## Ti2WRuN4 in P-6m2
HSE06 hybrid DFT results
volume per atom: 9.8 Å³/atom

## MoSi2-type Cr<sub>2</sub>Al, +1.5% uniaxial strain parallel to [001]
PET-OMat-S (machine-learned potential) results
volume per atom: 12.9 Å³/atom

## monoclinic C<sub>6</sub>H<sub>8</sub>N<sub>8</sub>Se<sub>8</sub> in C2/m, monoclinic, pressurized to 3 GPa
r2SCAN+D3(BJ) results
volume per atom: 12.4 Å³/atom

## Lu2S2Te in P-3m1
HSE06 hybrid DFT results
volume per atom: 25.4 Å³/atom

## monoclinic Ti<sub>5</sub>Ge<sub>2</sub>Si<sub>3</sub> in P2/m, monoclinic, pressurized to 4.5 GPa
DFT (PBEsol) results
volume per atom: 14.1 Å³/atom

## CaY2TiP4 in P2/m
r2SCAN meta-GGA results
volume per atom: 21.1 Å³/atom

## orthorhombic Cu<sub>2</sub>MnSnS<sub>4</sub> in Aem2, orthorhombic
DFT (PBEsol) results
volume per atom: 19.7 Å³/atom

## tetragonal Mg<sub>4</sub>Ag<sub>4</sub>Bi<sub>3</sub>Sb in I4mm, tetragonal
r2SCAN meta-GGA results
volume per atom: 23.2 Å³/atom